Calculated properties

r2SCAN on r2SCAN+rVV10 geometries predicts that the reaction Si-O + CH3OH → Si-OCH3 + H-O of one molecule with one Si-O bond in amorphous SiOCN with 11% H (modelled as Si40O40N18C10H14) (at one 1.63 Å bond picked for a low transition state, with the attacked Si bonded to 4 O, and the leaving O to 2 Si at an angle of 156° to the bond) (remark: not checked against measurements; the glass is a bond-switching model) has a pre-reactive complex energy relative to the separated reactants (free molecule and empty glass) of -0.45 eV. PBE0-D3(BJ) on r2SCAN+rVV10 geometries gives the reaction Si-CH3 + H2S → Si-SH + CH4 of one molecule with one Si-CH3 bond in hydrogenated amorphous silicon carbide (a-SiC:H, 42 at.% H, Si40C44H60 cell) (for one 1.85 Å bond chosen for a low-energy transition state, attacked Si bonded to 4 C, leaving C bonded to 3 H and 1 Si at 105°, 111° and 116° to that bond) (remark: not checked against measurements; the glass is a bond-switching model) a pre-reactive complex energy relative to the separated reactants (free molecule and empty glass) of -0.10 eV. PBE0-D3(BJ) on r2SCAN+rVV10 geometries gives the reaction Zn-O + H2 → Zn-H + H-O of one molecule with one Zn-O bond in amorphous ZnSnO3 (at one 2.07 Å bond picked for a low transition state, with the attacked Zn bonded to 4 O, and the leaving O to 3 Zn and 1 Sn at angles of 97°, 111° and 125° to the bond) (remark: not checked against measurements; a learned potential made the glass; other bonds change too; the search is unsure in glasses with a metal; includes a lasting rearrangement of the glass) a pre-reactive complex energy relative to the separated reactants (free molecule and empty glass) of 0.37 eV. PBE0-D3(BJ) on r2SCAN+rVV10 geometries gives the reaction Se-Se + HBr → Se-Br + H-Se of one molecule with one Se-Se bond in GeSe2 in non-crystalline form (one 2.34 Å bond taken as representative, with the attacked Se bonded to 1 Se and 1 Ge and the leaving Se bonded to 1 Se and 1 Ge at an angle of 102° to the bond) (remark: not checked against measurements; a learned potential made the glass) a pre-reactive complex energy relative to the separated reactants (free molecule and empty glass) of -0.58 eV. r2SCAN+rVV10 predicts that the reaction Si-O + NH3 → Si-NH2 + H-O of one molecule with one Si-O bond in La2Si2O7 in non-crystalline form (attack on the Si of one SiO4 unit, at a 1.64 Å bond selected for a low-lying product, leaving O shared by 1 Si and 2 La at 86° and 165° to that bond) (remark: not checked against measurements; a learned potential made the glass; other bonds change too; the search is unsure in glasses with a metal) has a pre-reactive complex energy relative to the separated reactants (free molecule and empty glass) of -1.15 eV. rev-vdW-DF2 on r2SCAN+rVV10 geometries gives the reaction Ge-Ge + H2O → Ge-OH + H-Ge of one molecule with one Ge-Ge bond in GeSe in non-crystalline form (at a 2.56 Å bond chosen as representative, where the Ge under attack is bound to 1 Se and 2 Ge and the departing Ge to 1 Se and 3 Ge, the latter's back bonds at 98°, 128° and 132° to the bond) (remark: not checked against measurements; a learned potential made the glass; other bonds change too; includes a lasting rearrangement of the glass) a pre-reactive complex energy relative to the separated reactants (free molecule and empty glass) of -0.14 eV. r2SCAN on r2SCAN+rVV10 geometries predicts that the reaction Si-O + H2 → Si-H + H-O of one molecule with one Si-O bond in low-density amorphous SiO2 (at a typical Si–O–Si linkage of 125°, breaking bond 1.61 Å, target Si bonded to 4 O, leaving O to 2 Si) (remark: not checked against measurements; the glass is a bond-switching model) has a pre-reactive complex energy relative to the separated reactants (free molecule and empty glass) of 0.04 eV. PBE0-D3(BJ) on r2SCAN+rVV10 geometries predicts that the reaction Nb-O + CH3OH → Nb-OCH3 + H-O of one molecule with one Nb-O bond in Nb2O5 in non-crystalline form (one site picked for a low-lying product, d(Nb–O) = 1.8 Å, ∠Nb–O–Nb = 142°, attacked Nb bound to 5 O, leaving O to 2 Nb) (remark: not checked against measurements; a learned potential made the glass; other bonds change too; the search is unsure in glasses with a metal) has a pre-reactive complex energy relative to the separated reactants (free molecule and empty glass) of -0.28 eV.